Calculated properties

Q: What does HSEsol give for a (11-20)-oriented HgZn$_{2}$S$_{3}$ surface (R3m) (3.9 Å slab)?
A: The ionization energy is 6.68 eV.

Q: What does r2SCAN meta-GGA give for a neutral Ru vacancy defect ($\mathrm{Vac_{Ru}}$) (next to 4 Nb and 8 Ru) in TaNbRu$_{5}$Co (P4/mmm) (32-atom simulation cell)?
A: The density of states within about 0.4 eV of the Fermi level is 1.045 states/eV per atom.

Task: estimate the HSE06 hybrid DFT result for a (010)-oriented Au$_{3}$Ag$_{4}$ surface (Immm) (8.2 Å slab) (remark: doubtful: it includes the strain energy of another functional's geometry).
Answer: surface energy 0.92 J/m²

Q: What does HSE12s give for Ru$_{2}$RhAl$_{3}$ (P-3m1)?
A: The theoretical band gap is 0.00 eV.

Task: estimate the DFT (PBEsol) result for MnCo$_{5}$ (P4/mmm) (remark: doubtful).
Answer: lattice constant a 2.437 Å, lattice constant c 10.38 Å, density 9.415 g/cm³, mean distance to the nearest neighbour 2.432 Å and shortest distance between two atoms 2.426 Å

Task: estimate the HSE06 hybrid DFT result for the (110) surface of MgHfPtPd (F-43m) (6.8 Å film).
Answer: work function 4.11 eV

Q: What does r2SCAN+rVV10 give for a (001)-oriented Hf$_{6}$MnZn$_{5}$ surface (Immm) (6.8 Å slab)?
A: The surface energy is 2.14 J/m².

Task: estimate the DFT-LDA result for a neutral Ge interstitial ($\mathrm{Ge_{i}}$) in ordered Ge$_{0.75}$Si$_{0.25}$C (P-6m2) (32-atom supercell, elemental reference states) (remark: doubtful: it includes the strain energy of another functional's geometry).
Answer: formation energy -0.03 eV